Computed values

When the titanium platinum arsenide TiPtAs in #62 is calculated with r²SCAN, the average volume per atom is 16 Å³ per atom.
We ran r2SCAN+rVV10 on Cd2Si7P7Te2 in P-3 and found that its average volume per atom is 24 Å³ per atom.
We ran r²SCAN on the tantalum tungsten beryllium germanide TaW₅BeGe in #25 and found that its average volume per atom is 15 Å³ per atom.
When the strontium mercury tungsten oxide Sr₂HgWO₆ in #87 is calculated with r2SCAN+rVV10, the average volume per atom is 14 Å³ per atom.
We ran r²SCAN on the lithium strontium magnesium nitride Li₅SrMgN₃ in #160 and found that its average volume per atom is 11 Å³ per atom.
We ran GGA-PBE on BeCO3 in Pma2 and found that its average volume per atom is 11 Å³ per atom.
When H₃OKBeF₄ in #143 is calculated with r2SCAN+rVV10, the average volume per atom is 11 Å³ per atom.
When the barium iron nitride BaFeN₂ in #64 is calculated with r²SCAN, the average volume per atom is 16 Å³ per atom.